DFT results

## ordered Ba0.5Sr0.5TiO3 (Imm2, No. 44), (010) biaxial strain, ε = +3.6%
DFT (PBE) results
CBM effective mass: 0.99 m0